Simulation summary

crystal, space group, theory, result
ordered CdSe0.875Te0.125, C2/m, PET-OMAD-S (machine-learned potential), enthalpy of formation -0.44 eV per atom
ordered Sc0.5Al0.5N, Cm, PBEsol, mean atomic volume 9.8 Å³/atom